Computed values

the gas-phase reaction MoOCl4 + NH3 → MoOCl3(NH2) + HCl by ωB97M-V (remark: not checked against measurements; the barrier from the reactants' complex may be much higher) -> one-step enthalpic barrier at 298 K, measured from the isolated reactants 62.9 kJ/mol, ΔG‡ (298 K, 1 bar), one step, relative to separated reactants 107 kJ/mol, ΔG‡ (500 K, 1 bar), one step, relative to separated reactants 139 kJ/mol, ΔG‡ (700 K, 1 bar), one step, relative to separated reactants 170 kJ/mol, entropy change from separated reactants to the transition state of one step (298 K, 1 bar) -149 J/(mol K)
gas-phase reaction ZnH(OtBu) → Zn + tBuOH by ωB97M-V//PBE0-D3(BJ) (remark: not checked against measurements) -> ΔH‡ (298 K), one step 271.9 kJ/mol, one-step activation free energy at 298 K and 1 bar 267 kJ/mol, one-step activation free energy at 500 K and 1 bar 264 kJ/mol, one-step activation free energy at 700 K and 1 bar 261 kJ/mol
gas-phase formation of GeCl3SiCl3 and HCl from GeCl4 and SiHCl3 by silylation by PW6B95-D3(BJ)//ωB97X-D3(BJ) (remark: not checked against measurements) -> enthalpy of the singlet transition state relative to the separated reactants at 298 K 252.6 kJ/mol
gas-phase reaction SbH2(OtBu) → SbH2(OH) + Me2C=CH2 by ωB97M-V//PBE0-D3(BJ) (remark: not checked against measurements) -> ΔH‡ (298 K), one step 235.2 kJ/mol, one-step activation free energy at 298 K and 1 bar 232 kJ/mol, one-step activation free energy at 500 K and 1 bar 230 kJ/mol, one-step activation free energy at 700 K and 1 bar 229 kJ/mol
the gas-phase reaction GaH2(SH) → GaH + H2S by CCSD(T)//PBE0-D3(BJ) (remark: not checked against measurements) -> ΔH‡ (298 K), one step 229.7 kJ/mol
the gas-phase reaction Si(CH3)3(OCH3) + SiH3OH → Si(CH3)3(OSiH3) + CH3OH, second reactant: a molecular model of a lone silanol, in its smallest model; surface modeled: silica by CCSD(T)//ωB97X-D3(BJ) (remark: not checked against measurements) -> enthalpy of the singlet transition state relative to the separated reactants at 298 K 102.9 kJ/mol
gas-phase reaction WOF4 + SiH4 → W(O)HF3 + SiH3F by r2SCAN-D4//PBE0-D3(BJ) (remark: not checked against measurements) -> one-step enthalpic barrier at 298 K, measured from the isolated reactants 94.8 kJ/mol
the gas-phase reaction As(vinyl)3 → AsH(vinyl)2 + C2H2 by ωB97M(2)//PBE0-D3(BJ) (remark: not checked against measurements) -> ΔH‡ (298 K), one step 345.6 kJ/mol